Calculations on the silver–vacancy complex (AgZn–VZn) in B4 ZnO (charge 0, spin 1/2, about Cs symmetry, nucleus: Zn with 4 O at 1.94 to 2.01 Å, 2.01 Å from the atom with the most spin) with r2SCAN on HSE06 geometries yield a ⁶⁷Zn quadrupolar coupling constant C_Q of 15.5 MHz and a Voronoi spin population of the atom of 0.009 electrons.